Simulation summary

We ran DFT-HSE06 on a (100)-oriented AlPd2 surface (space group Pnma, No. 62) (5.4 Å film) and found that its work function is 4.31 eV.

We ran DFT-HSE06 on a Sn_Pt^0 center in SnPtTa6 (space group Pm-3, No. 200) (32-atom cell) and found that its N(E) within ~0.4 eV of E_F is 0.752 states/eV per atom.

We ran HISS on a Cl_O center (next to 2 Ir and 1 Ru) in IrRuO4 (space group Cmmm, No. 65) (1 in 16) and found that its N(E) within ~0.4 eV of E_F is 0.255 states/eV per atom.

When ordered MgZr0.5Ti0.5O3 (space group R3, No. 146) is calculated with rigid-ion Morse (force field), the bulk modulus is 193 GPa.

When YCo2Si2 (space group I4/mmm) is calculated with DFT (LDA), the N(E) within ~0.4 eV of E_F is 0.611 states/eV per atom.

In experiments on AlTi3 (P63/mmc), the density is 4.2 g/cm³. We ran DFT-r2SCAN on AlTi3 (space group Pmmn, No. 59) and found that its a is 4.650 Å, its unit-cell parameter b is 5.586 Å, its length of lattice vector c is 5.124 Å, its mass density is 4.256 g/cm³, its average nearest-neighbor distance ⟨d_NN⟩ is 2.782 Å and its shortest interatomic distance d_min is 2.767 Å.

We ran r2SCAN+SOC on a V_Sc^0 center (next to 2 C and 1 N) in Sc4CNSe2 (space group P2/m, No. 10) (32-atom cell, from the pure elements) (remark: doubtful: it includes the strain energy of another functional's geometry) and found that its formation enthalpy is 4.10 eV.

When ScTe2 (space group Immm, No. 71) is calculated with DFT-r2SCAN, the bulk modulus is 52 GPa.

When Pb substituting for As (site 4 of 4) in Zr7As4 (space group P-1) (1 in 16) is calculated with DFT (LDA) (remark: doubtful: it includes the strain energy of another functional's geometry), the energy of substitution is 2.48 eV.

When stannite HgCu2SiTe4 is calculated with rVV10, the theoretical HOMO-LUMO energy gap ΔE_HL is 0.000 eV.

We ran PET-MAD-S 1.6 (machine-learned potential) on CuRh3 (space group P-6m2, No. 187) and found that its bulk modulus is 223 GPa.

We ran rev-vdW-DF2 on AgAu4Pd4 (space group I4/mmm, No. 139) and found that its N(E) within ~0.2 eV of E_F is 0.641 states/eV per atom.

We ran SevenNet-0 (machine-learned potential) on Mo2TaCN2 (space group P-6m2, No. 187) and found that its G_Hill is 125.8 GPa, its modulus of elasticity (Hill average) is 341.0 GPa, its elastic modulus C11 is 537.2 GPa, its elastic modulus C12 is 298.4 GPa, its elastic modulus C13 is 268.3 GPa and its elastic modulus C33 is 848.8 GPa.

We ran DFT (LDA) on a (111) film of Ir6Al2B (about 9 Å thick (on the ordered crystal's own axes), with Cd for the outermost Al) and found that its theoretical E_g is 0.00 eV.

We ran DFT-PBEsol on a Zn_Mn center (next to 6 Fe and 6 Mn) in CoFe5Mn2 (space group P3m1, No. 156) (12.5% Zn) (remark: doubtful) and found that its N(E) within ~0.4 eV of E_F is 1.212 states/eV per atom, its spin polarization near E_F is 8.07 %, its total spin magnetic moment of the cell is 5.503 μB and its maximum atom-resolved spin moment is 1.419 μB.

When a (010) thin film of Co3IrRu (about 7 Å thick (on the ordered crystal's own axes), with Rh for the outermost Co) is calculated with DFT-PBEsol, the N(E) within ~0.2 eV of E_F is 1.525 states/eV per atom, the spin polarization near E_F is -0.58 % and the maximum atom-resolved spin moment is 1.068 μB.